Simulation summary

Compound, Symmetry, Theory, Result, experimental value
Co4Ga3Ge, R-3m, DFT-r2SCAN, density 9.16 g/cm³; energy relative to competing phases 42 meV per atom; cohesive energy per atom 4.04 eV per atom; density of states at the Fermi level 0.28 per eV per atom, -
Ti24N31, Cmmm, DFT-r2SCAN, density 4.50 g/cm³; energy relative to competing phases 58 meV per atom; cohesive energy per atom 6.42 eV per atom; density of states at the Fermi level 0.24 per eV per atom, -
Co3NiSi8, Pm-3m, DFT-r2SCAN, density 5.07 g/cm³; energy relative to competing phases -10 meV per atom; cohesive energy per atom 5.10 eV per atom; density of states at the Fermi level 0.26 per eV per atom, -
Be2NiMnAl2O8, P2_1/m, r²SCAN+U, density 4.36 g/cm³; energy relative to competing phases 24 meV per atom, -
Ni4Ge3P9, R-3, DFT-r2SCAN, density 4.93 g/cm³; energy relative to competing phases 38 meV per atom; cohesive energy per atom 4.09 eV per atom; density of states at the Fermi level 0.34 per eV per atom, -
BaCuBe12, Fm-3c, DFT-r2SCAN, density 3.29 g/cm³; energy relative to competing phases 97 meV per atom; cohesive energy per atom 3.62 eV per atom; density of states at the Fermi level 0.17 per eV per atom, -
ScZrAsP, P4/nmm, r²SCAN+rVV10, density 5.22 g/cm³; energy relative to competing phases 22 meV per atom; cohesive energy per atom 5.77 eV per atom; density of states at the Fermi level 0.28 per eV per atom, -
RuTaO4, P-42_1m, DFT-r2SCAN, density 8.59 g/cm³; energy relative to competing phases 20 meV per atom; cohesive energy per atom 6.47 eV per atom, -
Sc5Zr4N10, C2/m, r²SCAN+rVV10, density 5.28 g/cm³; energy relative to competing phases 49 meV per atom; cohesive energy per atom 6.96 eV per atom; density of states at the Fermi level 0.12 per eV per atom, -
Sc4GeSe3, I4/mmm, r²SCAN+rVV10, density 5.00 g/cm³; energy relative to competing phases -3 meV per atom; cohesive energy per atom 5.32 eV per atom; density of states at the Fermi level 0.40 per eV per atom, -
Ta3Co16, P63/m, DFT-r2SCAN, density 11.13 g/cm³; energy relative to competing phases 47 meV per atom; cohesive energy per atom 5.25 eV per atom; density of states at the Fermi level 0.78 per eV per atom, -
Mg4ZnO5, I4/m, r²SCAN+rVV10, density 4.33 g/cm³; energy relative to competing phases 13 meV per atom; cohesive energy per atom 5.06 eV per atom, -
LaCo3Pt2, P6/mmm, DFT-r2SCAN, density 11.65 g/cm³; energy relative to competing phases 240 meV per atom; cohesive energy per atom 5.26 eV per atom; density of states at the Fermi level 0.69 per eV per atom, -
InAlP2, P4_12_12, r²SCAN+rVV10, density 3.54 g/cm³; energy relative to competing phases 81 meV per atom; cohesive energy per atom 3.83 eV per atom, -
Hf3TaIn2B6, P3m1, DFT-r2SCAN, density 10.82 g/cm³; cohesive energy per atom 6.51 eV per atom; density of states at the Fermi level 0.302 per eV per atom, -
CsOs2As2, I4/mmm, DFT-r2SCAN, density 9.15 g/cm³; energy relative to competing phases 129 meV per atom; cohesive energy per atom 4.74 eV per atom; density of states at the Fermi level 0.50 per eV per atom, -
Ga5Al3GeO14, P1, DFT-r2SCAN, density 5.64 g/cm³; energy relative to competing phases 34 meV per atom; cohesive energy per atom 5.40 eV per atom, -
KMn15S15Cl, Cm, DFT-r2SCAN, density 3.23 g/cm³; energy relative to competing phases 64 meV per atom; cohesive energy per atom 4.09 eV per atom, -
Ruddlesden-Popper Sr2HfO4, -, DFT-r2SCAN, density 6.51 g/cm³; energy relative to competing phases 25 meV per atom; cohesive energy per atom 6.48 eV per atom, -
RbTaNb12O33, Pmmm, DFT-r2SCAN, density 4.39 g/cm³; energy relative to competing phases 24 meV per atom; cohesive energy per atom 6.70 eV per atom, -
CsB4C2N3, C2/c, DFT-r2SCAN, density 2.62 g/cm³; cohesive energy per atom 6.43 eV per atom, -
pyrite-type PdSb2, -, DFT-r2SCAN, density 8.37 g/cm³; energy relative to competing phases -41 meV per atom; cohesive energy per atom 3.41 eV per atom; density of states at the Fermi level 0.29 per eV per atom, "density = 8.625 g/cm³ (pyrite, 298 K)"
Fe4Pt3Ga, I4/mmm, DFT-r2SCAN, density 13.29 g/cm³; energy relative to competing phases 39 meV per atom; cohesive energy per atom 5.14 eV per atom; density of states at the Fermi level 0.47 per eV per atom, -
Sr3Cu2Sn2P4, R-3m, r²SCAN+rVV10, density 4.96 g/cm³; energy relative to competing phases -3 meV per atom; cohesive energy per atom 4.01 eV per atom, -